cadmium oxide (space group I4/m, No. 87) by HSE06 hybrid DFT → calculated band gap 1.6 eV; vs experiment: CdO (Fm-3m): optical gap 2.3 eV (undoped)
Ag3Ba2In6 (space group P-62m, No. 189), (10-10) slab, 14.9 Å thick by r2SCAN meta-GGA → calculated band gap 0.0 eV
InNi2Sc2, film with its surfaces parallel to the (100) planes, thickness: approx. 7 Å, indexing: ordered cell by vdW-DF2 → calculated band gap 0.0 eV
O3Sn2Zn (space group Pmn2_1, No. 31) by r²SCAN+D3(BJ) → calculated band gap 1.4 eV
CaGa4Ti2 (space group I4/mmm, No. 139), (1 0 0) slab, 10.2 Å thick by HSE06 hybrid DFT → calculated band gap 0.0 eV
AuY3Zn2 (space group P4/mmm, No. 123), (1 1 0) slab, 5.0 Å thick by DFT (PBEsol) → calculated band gap 0.0 eV
CuRhSe4 (space group P2/m, No. 10), (1 0 0) slab, 9.6 Å thick by PBEsol+DMFT → calculated band gap 0.0 eV
Al3PtTa2 (space group P6_3/mmc, No. 194), (10-10) slab, 13.4 Å thick by r2SCAN meta-GGA → calculated band gap 0.0 eV
GeHf6Sn2, film with its surfaces parallel to the (10-10) planes, around 13 Å in thickness, indices relative to the ordered structure's axes, outermost Sn exchanged for Zn by HSE06 hybrid DFT → calculated band gap 0.0 eV
Ca2GaLaN (space group Cmmm, No. 65) by HSE06 hybrid DFT → calculated band gap 0.0 eV
TaRh3 (space group P63/mmc), (0001) surface, 13.3 Å film by r2SCAN meta-GGA → calculated band gap 0.0 eV
CaAu5Al (space group I-4m2) by r2SCAN meta-GGA → calculated band gap 0.0 eV